According to r2SCAN on HSE06 geometries, F incorporated on the O sublattice next to Sr incorporated on the Hf sublattice in monoclinic hafnium oxide in P2$_1$/c, monoclinic (charge 0, spin 1/2, on the O site with 3 Hf at a mean 2.08 Å, about C1 symmetry, nucleus: Hf with 7 O at 1.97 to 2.32 Å, 2.1 Å from the atom with the most spin) (remark: this charge is never the stable one; the isotropic part lacks core polarization) has a ¹⁷⁷Hf isotropic hyperfine parameter a$_{iso}$ of -20.0 MHz and a dipolar ¹⁷⁷Hf hyperfine coupling constant T (A∥ = a$_{iso}$ + 2T) of -1.09 MHz. According to PBEsol on HSE06 geometries, Al incorporated on the Zr sublattice next to W incorporated on the Hf sublattice in HZO in Pc, monoclinic (polar orthorhombic phase, Hf and Zr in alternate (001) planes, charge 0, spin 1/2, about C1 symmetry, nucleus: Hf with 7 O at 2.03 to 2.35 Å, 3.51 Å from the atom with the most spin) (remark: hardly checked against measurements for such a metal; the isotropic part lacks core polarization) has a ¹⁷⁷Hf isotropic hyperfine parameter a$_{iso}$ of 18.9 MHz and a dipolar ¹⁷⁷Hf hyperfine coupling constant T (A∥ = a$_{iso}$ + 2T) of 0.84 MHz. According to r2SCAN on HSE06 geometries, Y incorporated on the Hf sublattice next to the O vacancy in tetragonal hafnium silicate in I4$_1$/amd, tetragonal (charge 0, spin 1/2, about Cs symmetry, nucleus: Hf with 7 O at 2.06 to 2.24 Å, 3.14 Å from the atom with the most spin) (remark: this charge is never the stable one; the isotropic part lacks core polarization) has a ¹⁷⁷Hf isotropic hyperfine parameter a$_{iso}$ of -6.94 MHz and a dipolar ¹⁷⁷Hf hyperfine coupling constant T (A∥ = a$_{iso}$ + 2T) of 1.92 MHz.